Computed values

Q: What does HSE06-D3(BJ)//r2SCAN+rVV10 give for the etch step (*GeH)(*Si)2SiH + HCl(g) → (*GeH)(*Si)SiHCl + *SiH (HCl breaking the Si-Si back bond) on hydrogen-passivated Si0.5Ge0.5(100)-2×1 surface with a single H bonded to every dimer atom (Si site with initial bond lengths Si–H 1.49 Å, Si–Si 2.35 and 2.36 Å, Si–Ge 2.46 Å, cleavage of the 2.36 Å bond, 1.22 nm² surface cell) (remark: not checked against measurements; one random arrangement of the alloy)?
A: The energy change on adsorption of the intact reactant (negative if bound) is -0.23 eV and the E(product) − E(separated reactants) is -0.29 eV.

Q: What does r2SCAN+rVV10 give for the reaction BCl3(g) + H* → BCl2* + HCl(g) (exchange with a surface group; the two bonds swap partners) at a surface Si atom that is rebonded to a step on stepped Si(001)-2x1:H surface, SB steps, rebonded edge structure (lateral cell area of 4.73 nm²) (remark: not checked against measurements)?
A: The energy of adsorption before reaction, with negative values for bound states is -0.29 eV, the net reaction energy including product desorption, from separated reactants to separated products is 0.69 eV, the energy of the adsorbed products relative to the separated reactants, before desorption is 0.43 eV and the desorption energy E_des (gaseous product) is 0.26 eV.

Task: estimate the r2SCAN+rVV10 result for the etch step CH3Cl(g) → CH3 (on 1 Ir) + Cl (on 1 Ir) (CH3Cl breaking its C-Cl bond) on clean IrO2(110) surface (A = 1.20 nm² per surface cell) (remark: not checked against measurements).
Answer: energy of adsorption before the reaction step (negative if bound) -1.61 eV and E(product) − E(separated reactants) -2.54 eV

Q: What does RPBE//r2SCAN+rVV10 give for the reaction SiH3(g) + H* → SiH4(g) (abstraction by a radical) at a surface Ge atom on H-covered Ge(111) (1.25 nm² cell) (remark: not checked against measurements; other bonds change too)?
A: The energy of adsorption before reaction, with negative values for bound states is -0.07 eV.

Q: What does RPBE//r2SCAN+rVV10 give for the ligand transfer O* + Htfac → O-H* + tfac* (tfac = trifluoroacetylacetonate), which hands tfac to a top Si atom (originally bonded to 4 O) on amorphous SiO2 bearing 1.4 free OH groups per nm² (A = 1.45 nm² per surface cell) (remark: not checked against measurements; one patch of a glass that a learned potential made; the site is in a strained three-membered ring; the surface is metastable, as it has a lower form)?
A: The energy of adsorption before the reaction step (negative if bound) is 0.19 eV and the reaction energy (from the separated reactants to the product, in the surface's lowest form found) is -0.15 eV.

Task: estimate the r2SCAN+rVV10 result for the etch step (*N)2(*NH)Si(NH2) + COF2(g) → (*N)2(*NH)SiF + NH2(COF)(g) (COF2 replacing NH2) on β-Si3N4(0001) surface with 6.0 NH2 and 6.0 NH groups per nm² (A = 1.50 nm² per surface cell) (remark: not checked against measurements).
Answer: energy of adsorption before the reaction step (negative if bound) -0.63 eV, reaction energy ΔE = E(separated products) − E(separated reactants) -1.66 eV, ΔE from separated reactants to adsorbed products, prior to desorption -2.39 eV and desorption energy of the product molecule 0.73 eV

Task: estimate the rev-vdW-DF2//r2SCAN+rVV10 result for the reaction O-H* + SiMe3(NMe2) → O-SiMe3* + HNMe2 (first ligand exchange) on amorphous HfO2 with 6.7×10¹⁴ OH/cm² (lateral cell area of 1.19 nm²) (remark: not checked against measurements; one patch of a glass that a learned potential made).
Answer: energy of adsorption before reaction, with negative values for bound states -0.96 eV, net reaction energy including product desorption, from separated reactants to separated products -0.71 eV, best-site reaction energy including product desorption, from separated reactants to separated products (best of the sites found) -0.89 eV, energy of the adsorbed products relative to the separated reactants, before desorption -1.24 eV and desorption energy E_des (gaseous product) 0.53 eV

Task: estimate the HSE06-D3(BJ)//r2SCAN+rVV10 result for the reaction H(g) + NH2* → NH* + H2(g) (abstraction by a radical) at a surface C atom on H-terminated 4H-SiC(000-1) (except at the reaction site) (an adjacent C capped with H, A_cell = 0.98 nm²) (remark: not checked against measurements).
Answer: energy change on reactant adsorption (adsorbed minus separated) 0.01 eV, reaction energy after byproduct desorption, relative to the separated reactants -0.42 eV, reaction energy ΔE_r before product desorption, referenced to the separated reactants -0.51 eV and desorption energy of the gaseous byproduct 0.09 eV

Task: estimate the HSE06-D3(BJ)//r2SCAN+rVV10 result for the etch step *Zr + *OH + HF(g) → *Zr-F + H2O(g) (HF turning OH into H2O) on hydroxylated monoclinic ZrO2(-111), with 4.5 bridging OH per nm² (1.33 nm² cell) (remark: not checked against measurements).
Answer: energy of adsorption before the reaction step (negative if bound) -0.85 eV, reaction energy ΔE = E(separated products) − E(separated reactants) -0.53 eV, ΔE from separated reactants to adsorbed products, prior to desorption -1.74 eV and desorption energy of the product molecule 1.21 eV

Q: What does ωB97M-V//r2SCAN+rVV10 give for the reaction AlCl3(g) + H* → AlCl2* + HCl(g) (exchange with a surface group; the molecule's Cl atom bonds to the surface group's H atom, and the rest of the molecule stays on the surface) at a surface Ga atom on H-covered GaN(0001) surface (H on 3 of every 4 surface atoms, 1.05 nm² slab cell) (remark: not checked against measurements)?
A: The energy of adsorption before reaction, with negative values for bound states is -1.65 eV, the net reaction energy including product desorption, from separated reactants to separated products is 0.02 eV, the energy of the adsorbed products relative to the separated reactants, before desorption is -0.68 eV and the desorption energy E_des (gaseous product) is 0.70 eV.

Task: estimate the rev-vdW-DF2//r2SCAN+rVV10 result for the reaction O-H* + InEt3 → O-InEt2* + C2H6 (first ligand exchange) on hydroxylated (010) surface of β-Ga2O3 with terminal and bridging OH densities of 5.8 and 5.8 nm⁻², respectively (lateral cell area of 1.37 nm²) (remark: not checked against measurements).
Answer: energy of adsorption before reaction, with negative values for bound states -1.05 eV, net reaction energy including product desorption, from separated reactants to separated products -1.96 eV, best-site reaction energy including product desorption, from separated reactants to separated products (best of the sites found) -2.24 eV, energy of the adsorbed products relative to the separated reactants, before desorption -2.03 eV and desorption energy E_des (gaseous product) 0.07 eV

Q: What does HSE06-D3(BJ)//r2SCAN+rVV10 give for the reaction Si2H6(g) → Si2H5* + H* (dissociative adsorption) at the two atoms of one dimer (bare Si and bare Si) on clean Si(001)-(2×1) surface with one P substituted just below the reaction site (lateral cell area of 2.36 nm²) (remark: not checked against measurements; its electronic state is in doubt)?
A: The energy of adsorption before reaction, with negative values for bound states is -0.83 eV and the energy of the product relative to the separated reactants is -2.65 eV.

Task: estimate the HSE06-D3(BJ)//r2SCAN+rVV10 result for the etch step *ZnF + HF(g) → *ZnF-F + H (on 1 O) (HF splitting its H-F bond) on fluorinated wurtzite ZnO(0001), with 5.6 bridging F per nm² (before the step, one O at the site has bonded Zn neighbors at 1.93, 1.93, 1.93 and 1.98 Å, simulation cell area 1.08 nm²) (remark: not checked against measurements; the polar slab has an unscreened field).
Answer: energy change on adsorption of the intact reactant (negative if bound) -0.94 eV and E(product) − E(separated reactants) -0.12 eV